First-principles data

(001)-oriented Ni₈InSn₂ surface (Immm), 16.4 Å slab
functional: HISS
remark: doubtful: it includes the strain energy of another functional's geometry
specific surface energy: 1.92 J m-2

(110)-oriented monoclinic AlNbO₄ surface (C2/m), 7.2 Å slab
functional: r2SCAN
specific surface energy: 0.87 J m-2

(100)-oriented TaP surface (I4₁md), 9.9 Å slab
functional: LDA
remark: doubtful: it includes the strain energy of another functional's geometry
specific surface energy: 3.16 J m-2

(101̄0)-oriented CaIrSn surface (P6̄2m), 18.6 Å slab
functional: r²SCAN+SOC
specific surface energy: 1.16 J m-2

(112̄0)-oriented Cd₃Zn₂SeTe₄ surface (R3m), 8.8 Å slab
functional: SCAN+rVV10
remark: doubtful: it includes the strain energy of another functional's geometry
specific surface energy: 0.35 J m-2

(010)-oriented Ba₂CN₂Br₂ surface (C2/m), 6.9 Å slab
functional: HSE06
specific surface energy: 0.31 J m-2

(100)-oriented LaRhNiSi₂ surface (P4/nmm), 8.2 Å slab
functional: PBEsol
specific surface energy: 1.75 J m-2

(112̄0)-oriented Cd₂ZnSe₃ surface (P3m1), 4.2 Å slab
functional: MACE-MPA-0 (machine-learned potential)
specific surface energy: 0.20 J m-2

(001)-oriented ScTiNi surface (Pnma), 3.7 Å slab
functional: r2SCAN
specific surface energy: 1.72 J m-2

(110)-oriented Sr₂Ir surface (Fm3̄m), 7.6 Å slab
functional: HSE06
remark: doubtful: it includes the strain energy of another functional's geometry
specific surface energy: 0.63 J m-2

LaY4Se5 (R-3m), (11-20) surface, 8.1 Å film
functional: HSEsol
remark: doubtful: it includes the strain energy of another functional's geometry
specific surface energy: 1.01 J m-2

(110)-oriented CaY₅Ru₄ surface (P4/mmm), 9.6 Å slab
functional: HSE06
remark: doubtful: it includes the strain energy of another functional's geometry
specific surface energy: 1.38 J m-2

(112̄0)-oriented Sr₂PdZn surface (R3m), 6.6 Å slab
functional: PBEsol
specific surface energy: 0.69 J m-2

(110)-oriented Mg₃Pd₃Ga₂ surface (Cmcm), 7.7 Å slab
functional: optB88-vdW
remark: doubtful: it includes the strain energy of another functional's geometry
specific surface energy: 1.17 J m-2

(010)-oriented CdZn₂Te₃ surface (Imm2), 13.2 Å slab
functional: HSE06
specific surface energy: 0.26 J m-2

ZrCo2Ni4 (I4/mmm), (101) surface, 11.0 Å film
functional: AM05
remark: doubtful: it includes the strain energy of another functional's geometry
specific surface energy: 2.93 J m-2

BaTiV2O8 (P-3m1), (10-10) surface, 4.8 Å film
functional: PBEsol
specific surface energy: 1.77 J m-2

(110)-oriented CdSnSb₂ surface (I4̄2d), 18.4 Å slab
functional: SCAN+rVV10
remark: doubtful: it includes the strain energy of another functional's geometry
specific surface energy: 0.56 J m-2

(110)-oriented B1 AmP surface, 10.0 Å slab
functional: PBEsol
specific surface energy: 1.41 J m-2

(110)-oriented Ti₂Ni₃Si₄ surface (Cmce), 9.4 Å slab
functional: BEEF-vdW
remark: doubtful: it includes the strain energy of another functional's geometry
specific surface energy: 1.85 J m-2

Pt4Cu (I4/m), (110) surface, 8.6 Å film
functional: LDA
remark: doubtful: it includes the strain energy of another functional's geometry
specific surface energy: 2.94 J m-2

Cs2VF4 (I4/mmm), (100) surface, 10.6 Å film
functional: r²SCAN+D3(BJ)-ATM
remark: not the ground state; doubtful: it includes the strain energy of another functional's geometry
specific surface energy: 0.51 J m-2

(100)-oriented ordered Rb₀.₂Na₀.₈I surface (C2/m), 13.4 Å slab
functional: PET-OMAD-S (machine-learned potential)
specific surface energy: 0.18 J m-2

(101̄1)-oriented ZrTa₂Ir₂Ga₂ surface (R3̄m), 7.4 Å slab
functional: LDA
remark: doubtful: it includes the strain energy of another functional's geometry
specific surface energy: 2.60 J m-2

V4Ru4Ir5 (I4/m), (101) surface, 10.5 Å film
functional: HSE06
remark: doubtful: it includes the strain energy of another functional's geometry
specific surface energy: 3.26 J m-2

Cd2Hg3S2Te3 (R3m), (11-20) surface, 8.8 Å film
functional: SCAN+rVV10
remark: doubtful: it includes the strain energy of another functional's geometry
specific surface energy: 0.24 J m-2

(112̄0)-oriented Nb₃TiC₂Ge₂ surface (P3m1), 6.3 Å slab
functional: HSE06
remark: doubtful: it includes the strain energy of another functional's geometry
specific surface energy: 2.42 J m-2

(001)-oriented WIr₈ surface (I4/mmm), 7.7 Å slab
functional: HSE06
remark: doubtful: it includes the strain energy of another functional's geometry
specific surface energy: 3.69 J m-2

(112̄0)-oriented MgYRh₄Sb₂ surface (R3̄m), 8.9 Å slab
functional: HSE06
remark: doubtful: it includes the strain energy of another functional's geometry
specific surface energy: 1.17 J m-2

(112̄0)-oriented GaAl₄N₂As₃ surface (R3m), 7.3 Å slab
functional: HSE06
remark: doubtful: it includes the strain energy of another functional's geometry
specific surface energy: 0.04 J m-2

(110)-oriented V₅W₄Cr surface (P4/mmm), 6.4 Å slab
functional: r2SCAN
specific surface energy: 3.20 J m-2

(112̄0)-oriented InAl₃P₃Sb surface (R3m), 4.1 Å slab
functional: LDA
remark: doubtful: it includes the strain energy of another functional's geometry
specific surface energy: 0.67 J m-2